| Formula | Case | Functional | Remark | Result |
|---|---|---|---|---|
| amorphous mixed oxide of indium, gallium and zinc in the atomic proportions 2:1:2 | Zn atom (bonded to 4 O; 3.88 Å from the defect) at interstitial H (charge -1; as a hydroxyl; nearest metals Zn at 2.6 Å, Zn at 2.7 Å, In at 2.7 Å, Ga at 3.0 Å and Zn at 3.2 Å) | r²SCAN | such values missed their lab check; a learned potential made the glass; it may ionize in a larger cell; metals trap two of the electrons, and in HSE06 such forms are almost never as stable as charge +1; includes a lasting rearrangement of the glass | QCC C_Q for Zn-67 34.9 MHz; quadrupole asymmetry parameter η 0.03 |
| bare Ge(111), with adatoms and rest atoms (2×2) | etch step ClF3(g) → ClF (near the surface, with no covalent bond to it) + 2 F (each on 1 Ge) (ClF3 breaking its Cl-F bond), 1.66 nm² cell | rev-vdW-DF2//r2SCAN+rVV10 | not checked against measurements | reaction energy from separated reactants to product -5.24 eV |
| clean W(110) | one impact of a neutral 25 eV Kr atom, projectile launched perpendicular to the surface, aimed to miss top-layer tungsten by 0.87 Å and tungsten 2.1 Å deep by 0.84 Å, 0 K substrate, depths taken from the highest host atom, negative above it | r2SCAN molecular dynamics | one trajectory, not a mean | depth of the impinging particle after 53.3 fs of simulation time -1.20 Å; depth of the impinging particle after 70.4 fs of simulation time -1.39 Å; depth of the impinging particle after 101.2 fs of simulation time -2.38 Å; depth of the impinging particle after 115.5 fs of simulation time -2.92 Å; depth of the impinging particle after 129.7 fs of simulation time -3.46 Å; depth of the impinging particle after 158.1 fs of simulation time -4.54 Å |
| C diffusion along the coincidence interface of Cu(111) with Ru(0001) | matched at 13:12 surface cells, rotated by 16.1°, Ru strained by -2.7% and -2.7% | GGA-PBEsol | the same calculation in r2SCAN missed its lab check; an idealized interface; metastable, as the host can rebuild around the defect | Arrhenius activation energy for diffusion along [1̄01], including any point-defect formation term 1.08 eV; Arrhenius activation energy for diffusion along [12̄1], including any point-defect formation term 1.08 eV; minimum activation energy over directions, referenced to bulk diffusion -0.12 eV; lowest grain-boundary diffusion activation energy relative to bulk, including the segregation energy -2.10 eV |